Simulation summary

| Compound | Symmetry | Functional | Remark | Onset of direct absorption at 1 per μm [eV] | Calculated onset above band gap [eV] | Onset of direct absorption at 10 per μm [eV] | Direct absorption at 589 nm [per μm] | Efficiency of an ideal solar cell 0.5 μm thick by direct absorption [%] |
|---|---|---|---|---|---|---|---|---|
| NaScAs2O7 | C2 | r2SCAN shifted to the HSE06 gap | - | 5.96 | 0.10 | 6.64 | 0.00 | 0.0 |
| C4H10I3NZr | P-1 | r2SCAN+rVV10 shifted to the HSE06 gap | - | 3.12 | 0.21 | 3.53 | 0.00 | 4.0 |
| Cr2CsO8Pm | No. 164 | r2SCAN shifted to the HSE06 gap | 4f levels left out | 4.17 | 0.11 | 4.24 | 0.00 | 0.0 |
| CdF6HgPb | No. 163 | r2SCAN shifted to the HSE06 gap | - | 4.42 | 0.55 | 4.55 | 0.00 | 0.0 |